| compound | space group | system | method | remark | E_f [eV] |
|---|---|---|---|---|---|
| Y3PtAuAgIn3 | P3 | neutral In interstitial, 27-atom cell, from the pure elements | r2SCAN meta-GGA | - | 2.42 |
| In2Ga2SSe3 | P3m1 | neutral S interstitial, 48-atom cell, from the pure elements | r2SCAN+D3(BJ) | - | 1.29 |
| Hf2CoCu3Al2 | P3m1 | neutral Hf vacancy (8-fold site), 32-atom cell, from the pure elements | HSE06 hybrid DFT | doubtful: it includes the strain energy of another functional's geometry | 3.60 |
| Rh2AgSe4 | I41/amd | neutral Rh interstitial, 28-atom cell, from the pure elements | HSE06 hybrid DFT | doubtful: it includes the strain energy of another functional's geometry | 0.64 |